Computed values

At the hybrid DFT (HSE06) level, the intermetallic HfZr2Ga2(100) surface (P4/mbm) (d_slab = 10.8 Å) (remark: doubtful: it includes the strain energy of another functional's geometry) shows a surface formation energy of 2.20 J/m². According to PET-OMat-S (machine-learned potential), the intermetallic NbAu4(101) surface (I4/mmm) (d_slab = 8.6 Å) has a surface formation energy of 1.24 J/m². At the DFT (r2SCAN) level, a (100)-oriented surface of potassium copper vanadium sulfide K2CuVS4 (Fddd) (d_slab = 4.0 Å) shows a surface formation energy of 0.90 J/m². According to DFT (r2SCAN), the (010) surface of AlNbO4 (C2/c) (10.1 Å film) has a surface formation energy of 1.68 J/m². According to PBEsol+D3(BJ), a (010)-oriented surface of rubidium hydrogen sulfide (RbHS) (P21/m) (d_slab = 5.0 Å) (remark: doubtful: it includes the strain energy of another functional's geometry) has a surface formation energy of 0.32 J/m². At the DFT (r2SCAN) level, a (110)-oriented surface of lanthanum platinum arsenide LaPtAs (I41md) (d_slab = 8.9 Å) shows a surface formation energy of 0.99 J/m². At the PET-OMat-S+D3(BJ) (machine-learned potential) level, the GaBAs2(11-20) surface (P3m1) (d_slab = 11.0 Å) shows a surface formation energy of 0.57 J/m². According to hybrid DFT (HSE06), the (001) surface of IrIn2O6 (Pnnm) (8.7 Å film) (remark: doubtful: it includes the strain energy of another functional's geometry) has a surface formation energy of 1.42 J/m².